the reaction CH3C(C)CHC(C)CH3* + O* → CH3C(C)CHC(C)CH2* + OH* on Ru(0001) was studied in optB88-vdW//rev-vdW-DF2 (remark: not checked against measurements), where its reaction energy at infinite separation of the adsorbed species equals 0.92 eV.
the gas-phase dissociative electron attachment e⁻ + SeOF4 → SeOF3 + F⁻ was studied in PBE0-D3(BJ)//ωB97X-D3(BJ) (remark: not checked against measurements), where its thermodynamic threshold energy at 0 K equals -0.34 eV.
the gas-phase dissociative ionization e⁻ + W(iPr)F5 → WF5 + iPr⁺ + 2 e⁻ was studied in ωB97M-V//ωB97X-D3(BJ) (remark: not checked against measurements), where its thermodynamic threshold energy at 0 K equals 9.01 eV.
An In atom (bonded to 5 O at 2.10 to 2.23 Å) in In-Ga-Zn oxide (amorphous, 3:1:2 metal atomic ratio) (defect-free, quenched sample 2) was studied in DFT-r2SCAN (remark: such values missed their lab check, which had only other elements; a learned potential made the glass), where its ¹¹⁵In nuclear quadrupole coupling constant (C_Q) equals -172 MHz and its quadrupole asymmetry parameter η equals 0.84.
Within rev-vdW-DF2, ClF₃ adsorbed on a bare TiSi₂ (C54) (001) slab (coverage 0.64 per nm², reacted: split into Cl (on Ti) and 3 × F (on Ti), 3 Cl-F bonds opened) (remark: the thin slab distorts; the surface is metastable, as it has a lower form) is found to have a shortest Cl_ads–Ti_surf bond distance of 2.25 angstrom.
the reaction CH3Cl* → CH3* + Cl* on Si-terminated ZrSi2(021) (axes c < a < b) was studied in harmonic transition-state theory on optB88-vdW//rev-vdW-DF2 (remark: the same calculation in rev-vdW-DF2 missed its lab check on barriers), where its decadic logarithm of the forward rate coefficient in s⁻¹ at 200 °C equals 9.7, its decadic logarithm of the forward rate coefficient in s⁻¹ at 300 °C equals 10.5, its decadic logarithm of the forward rate coefficient in s⁻¹ at 400 °C equals 11.0, its log10 of the site-normalized backward rate constant in s⁻¹ at unit coverages, 300 °C equals -9.9 and its log10 γ at 300 °C, γ = reaction probability per gas-surface collision equals -1.0.
Within ωB97X-D3(BJ), gaseous isoprene⁺ (doublet, cation of: 2-methyl-1,3-butadiene) is found to have a vibrational zero-point energy of 3.071 eV.
one Cu adatom on Cu(100) with substitutional Pd at x = 0.25 in the first atomic layer was studied in transition-state theory on r2SCAN+rVV10 (remark: not checked against measurements; the added element's arrangement is assumed; the prefactor is assumed, and may be tenfold off), where its surface exchange rate per path for the adatom at 25 °C equals 0.0017 s⁻¹, its surface exchange rate per path for the adatom at 100 °C equals 2.1 s⁻¹, its surface exchange rate per path for the adatom at 250 °C equals 6800 s⁻¹ and its surface exchange rate per path for the adatom at 400 °C equals 600000 s⁻¹.
a lone fluorine adatom on monolayer WSe₂ was studied in transition-state theory on r2SCAN+rVV10 (remark: this method missed its lab check on barriers; may depend on the cell and k-mesh), where its single-path hopping rate in the most favourable direction at 25 °C equals 5.7e+08 s⁻¹, its single-path hopping rate in the most favourable direction at 100 °C equals 3.5e+09 s⁻¹, its single-path hopping rate in the most favourable direction at 250 °C equals 2.7e+10 s⁻¹ and its single-path hopping rate in the most favourable direction at 400 °C equals 8.6e+10 s⁻¹.
Within r2SCAN+rVV10 on r2SCAN geometries, the recoil ejection of C from the surface of bare WC(0001), ending in W (kick along the outward normal to the C atom, which has 6 C-W bonds to the surface and lies 1.35 Å below the highest atom, 0.88 nm² cell at 0 K) (remark: not checked against measurements; r2SCAN probably overstates the slab's magnetism) is found to have an energy to remove a neutral C atom to infinity without relaxation of 10.67 eV.
An O atom (bonded to 2 In and 1 Ga; 2.91 Å from the defect) at an O vacancy (charge 0; the missing O was bonded to 2 Ga and 1 Zn; nearest metals Ga at 1.4 Å, Ga at 1.6 Å, Zn at 2.2 Å, Ga at 3.3 Å and In at 3.3 Å) in low-density amorphous InGaZnO₄ (5.24 g/cm³) was studied in LAK on r2SCAN geometries (remark: such values missed their lab check; a learned potential made the glass), where its ¹⁷O quadrupolar coupling constant C_Q equals 5.47 MHz.
An O atom (bonded to 2 In and 2 Zn; 3.08 Å from the defect) at an O vacancy holding one H (charge -1; as H on metal; the missing O was bonded to 1 In and 3 Zn; nearest metals Zn at 1.6 Å, Zn at 1.8 Å, In at 2.0 Å, Zn at 2.1 Å and Zn at 3.5 Å) in amorphous In-Ga-Zn oxide (In:Ga:Zn = 1:1:4) was studied in HSE06 on r2SCAN geometries (remark: such values missed their lab check; a learned potential made the glass; it may ionize in a larger cell; metals trap two of the electrons, and in HSE06 such forms are almost never as stable as charge +1), where its ¹⁷O quadrupolar coupling constant C_Q equals -2.03 MHz.